Calculated properties

| crystal | space group | case | method | remark | result |
|---|---|---|---|---|---|
| Ca2MnS3 | P-3m1 | - | GGA-PBEsol | not the ground state | electron band mass 0.50 m_e |
| GeMg2O6Si | P1 | uniaxial [001] strain of -1.5% | r²SCAN | - | E_strained − E_unstrained 0.787 meV/atom; uniaxial stress (tension positive) -1.790 GPa |